Simulation summary

With r²SCAN+rVV10, we obtain for the reaction As-Se + NH3 → As-NH2 + H-Se of one molecule with one As-Se bond in amorphous phase of As2Se3 (in the product state after cleavage of one typical As–Se bond (length 2.42 Å, As–Se–As angle 100°, As center bound to 3 Se, departing Se to 2 As)) (remark: a learned potential made the glass) an attacked-As Bader charge of 0.87 e, a Bader charge on the leaving Se atom of -0.15 e, a net Bader charge on the reacting molecule's N of -1.29 e and a transferred-H Bader charge of 0.00 e.